Computed values

With r²SCAN+rVV10, we obtain for a surface Ti atom (bonded to 10 Si; 2.1 Å below the surface's top heavy atom; one of 4 alike) of clean (001)-oriented C54 TiSi$_{2}$ surface (remark: the thin slab distorts; the surface is metastable, as it has a lower form) a shortest Ti–Si bond length of 2.61 angstrom and a largest bond length d(Ti–Si) of 2.78 angstrom.